Simulation summary

Within DFT-HSE06, In on Hf's site next to Y on Hf's site in monoclinic HfO2 [P21/c] (remark: the host may rearrange around In_Hf–Y_Hf(0); shallow levels aren't counted) is found to have a q_max (most positive stable charge) of 0 e.

A nearest-neighbor Si_Sc–Vac_Sc pair in cubic scandium sesquioxide [Ia-3, No. 206] was studied in DFT-HSE06 (remark: the host may rearrange around Si_Sc–v_Sc(+3); shallow levels aren't counted), where its q_max (most positive stable charge) equals 3 e.

Within DFT-HSE06, a nearest-neighbor Sn_In–Vac_Ga pair in CuAu-I ordered In0.5Ga0.5As [P-4m2, No. 115] (alloy with ordered site occupancy) (remark: Sn_In–v_Ga can rearrange into a lower defect; shallow levels aren't counted) is found to have a q_max (most positive stable charge) of -1 e and a most negative thermodynamically stable charge state of -2 e.

Within DFT-HSE06, a nearest-neighbor Ti_Si–H_i pair in 4H-carborundum (remark: shallow levels aren't counted) is found to have a q_max (most positive stable charge) of 1 e and a most negative thermodynamically stable charge state of -1 e.